Computed values

compound, symmetry, functional, shortest Cr–Fe distance [Å], shortest Ta–Fe distance [Å]
rhombohedral CrFe₃Ta₂, R3̄m, DFT-r2SCAN, 2.42, 2.82